When the gas-phase ligand exchange Mo((CH3)3CN)2(N(CH3)2)2 + BH3 → MoH((CH3)3CN)2(N(CH3)2) + BH2N(CH3)2 is calculated with ωB97X-D3(BJ), the first reactant's reacting Mo–N bond length is 1.96 angstrom, the Mayer bond order of the reacting Mo-N bond in the first reactant is 0.81, the first reactant's Hirshfeld charge on molybdenum is 0.76 e, the d(B–H) of the reacting bond in the second reactant is 1.20 angstrom, the Mayer bond index for the B-H bond that reacts in the second reactant is 0.98 and the Hirshfeld atomic charge q(B) in the second reactant is 0.18 e.